DFT results

With r²SCAN, we obtain for InZr$_{4}$SiC$_{2}$ (P$\bar{6}$m2, no. 187) a maximum ρλ over the transport axes of 29.2 ×10⁻¹⁶ Ω m².

With r2SCAN+U, we obtain for In3UI7 (P1) an enthalpy of formation of -0.75 eV atom⁻¹.